β-indium monoselenide (space group P63/mmc); DFT (r2SCAN) (remark: doubtful: it includes the strain energy of another functional's geometry); relative energy E_rel (reference: R3m structure): -1.25 meV/atom
wurtzite silicon carbide; DFT-PBEsol; relative energy E_rel (reference: R3m structure): 3.14 meV/atom
tungsten disulfide (space group Pa-3); DFT (LDA) (remark: doubtful: it includes the strain energy of another functional's geometry); relative energy E_rel (reference: R3m structure): 654.2 meV/atom
bismuth antimonide (space group F-43m); DFT-PBE (remark: doubtful: it includes the strain energy of another functional's geometry); relative energy E_rel (reference: R3m structure): 256.2 meV/atom
4H-zinc sulfide (space group P63mc), input structure in space group P63mc; Stillinger-Weber (force field); relative energy E_rel (reference: R3m structure): -0.01 meV/atom
orthorhombic barium titanate; DFT-PBEsol; relative energy E_rel (reference: R3m structure): 0.33 meV/atom
4H-germanium carbide (space group P63mc), input structure in space group P63mc; GFN1-xTB (tight binding); relative energy E_rel (reference: R3m structure): 1.08 meV/atom
GeSb2S4 (space group I-4m2); PET-OMat-S (machine-learned potential) (remark: doubtful: it includes the strain energy of another functional's geometry); relative energy E_rel (reference: R3m structure): 46.75 meV/atom
zinc-blende tin carbide; DFT (LDA) (remark: doubtful: it includes the strain energy of another functional's geometry); relative energy E_rel (reference: R3m structure): 0.74 meV/atom
magnesium aluminate (space group Cmcm); PBE+D3(BJ) (remark: doubtful: it includes the strain energy of another functional's geometry); relative energy E_rel (reference: R3m structure): 34.10 meV/atom
bismuth phosphide (space group P63mc); MACE-MPA-0 (machine-learned potential); relative energy E_rel (reference: R3m structure): 124.7 meV/atom
SrTiO3 (space group P4mm); WC (remark: doubtful: it includes the strain energy of another functional's geometry); relative energy E_rel (reference: R3m structure): -2.61 meV/atom